DFT results

r²SCAN ΔSCF on r²SCAN+rVV10 geometries gives a Cl atom (bonded to Cl, and to Si of the surface) of intact adsorbed Cl2 on β-Si₃N₄ (0001) surface without adsorbates (θ = 0.67 nm⁻²) (remark: not checked against measurements; the surface is metastable, as it has a lower form; at best metastable, as a reacted form is lower; less sure, as electrons probably drifted into a level that the hole pulls down) a ΔBE(Cl 2p3/2) vs. Cl bonded to Cl in Cl₂(g) of -1.27 eV and a screening contribution to the Cl 2p3/2 binding energy shift vs. Cl bonded to Cl in gaseous Cl₂ of -2.70 eV.
PBEsol ΔSCF on r²SCAN+rVV10 geometries gives a Cl atom (in CH3Cl3W; bonded to W; accepting an H bond from O; one of 3 alike) of the adsorbed product of the step O-WCl4* + AlMe3 → O-WMeCl3* + AlMe2Cl (earlier: WCl5 binds at O-H and loses Cl as HCl) on α-cristobalite SiO2(101) with 4.9 single silanols per nm² (coverage 0.61 per nm²) (remark: not checked against measurements; the product may have lower forms) a Cl 2p3/2 core-electron binding energy shift (ΔCEBE) relative to Cl bound to H in an isolated HCl molecule of -2.93 eV.